Calculated properties

Compound; Space group; Case; Method; Result
Ru; Fm3̄m; (311)-oriented surface, 4.6 Å thick film; PBE; "average nearest-neighbour interatomic distance 2.549 Å; film thickness (nucleus to nucleus) 2.956 Å; shortest interatomic contact 2.549 Å"
BaPtSi3; I4mm; (100) surface, 6.6 Å film; PBEsol; "average nearest-neighbour interatomic distance 2.601 Å; film thickness (nucleus to nucleus) 4.682 Å; shortest interatomic contact 2.375 Å"
ZrSiO4; I41/amd; (110) surface, 4.7 Å film; r2SCAN; "average nearest-neighbour interatomic distance 1.724 Å; film thickness (nucleus to nucleus) 4.228 Å; shortest interatomic contact 1.636 Å"
W2Ga5; P4/mbm; (100) surface, 4.5 Å film; PBEsol; "average nearest-neighbour interatomic distance 2.515 Å; film thickness (nucleus to nucleus) 4.642 Å; shortest interatomic contact 2.460 Å"
Sb₂Te₃; R3̄m; two-dimensional (2D) nanosheet, 3-layer; PBE+D3(BJ); "average nearest-neighbour interatomic distance 3.030 Å; vertical height h between the lowest and highest atoms 27.42 Å; mean spacing of neighbouring layers 10.02 Å"
MgCd₂S₂Se; P3m1; (112̄0)-oriented surface, 4.2 Å thick film; PBE; "average nearest-neighbour interatomic distance 2.459 Å; film thickness (nucleus to nucleus) 2.587 Å; shortest interatomic contact 2.398 Å"
2H-WTe₂; -; two-dimensional (2D) nanosheet, 4-layer; rev-vdW-DF2; "average nearest-neighbour interatomic distance 2.733 Å; vertical height h between the lowest and highest atoms 24.86 Å; mean spacing of neighbouring layers 7.077 Å"
AgIn; P6̄m2; (112̄0)-oriented surface, 9.7 Å thick film; PBE; "average nearest-neighbour interatomic distance 2.878 Å; film thickness (nucleus to nucleus) 8.534 Å; shortest interatomic contact 2.840 Å"
Ti₄N₄Cl₃Br; Fmm2; two-dimensional (2D) nanosheet, layer number N = 1; r2SCAN+D3(BJ); "average nearest-neighbour interatomic distance 2.156 Å; vertical height h between the lowest and highest atoms 5.375 Å; a-axis lattice constant 6.551 Å; unit cell dimension b 7.829 Å"
ordered W₀.₅Mo₀.₅Si₂; Cmme; (110)-oriented surface, 7.8 Å thick film; PBEsol; "average nearest-neighbour interatomic distance 2.465 Å; film thickness (nucleus to nucleus) 7.294 Å; shortest interatomic contact 2.362 Å"
ordered In₀.₅Al₀.₅Sb; R3m; (112̄0)-oriented surface, 4.5 Å thick film; PBE; "average nearest-neighbour interatomic distance 2.702 Å; film thickness (nucleus to nucleus) 3.085 Å; shortest interatomic contact 2.650 Å"
HfMoN₂; P6̄m2; (112̄0)-oriented surface, 5.9 Å thick film; PBEsol; "average nearest-neighbour interatomic distance 2.074 Å; film thickness (nucleus to nucleus) 4.531 Å; shortest interatomic contact 1.997 Å"